Computed values

We ran PBEsol at r2SCAN's lattice on Be<sub>i</sub> in elemental silicon (q = +2, point group T<sub>d</sub>) and found that its mean bond length d_Be–Si from the defect Be to its 4 nearest Si atoms (64-atom host supercell, 1×1×1 k-mesh) is 2.410 angstrom.